Computed values

PtPd5GeSi2 in Amm2, Zn substituting for Pd (site 3 of 3), 1 in 20
functional: HSE06
remark: doubtful: it includes the strain energy of another functional's geometry
ΔE_sub: 0.80 eV

chalcopyrite MgSiAs2 in I-42d, Sc substituting for Mg, 1 in 16
functional: r²SCAN
ΔE_sub: 0.36 eV